DFT results

Compound	Symmetry	Functional	Bulk modulus [GPa]
AgO	P21/c	DFT-r2SCAN	76
L10 MnIr	-	DFT-r2SCAN	225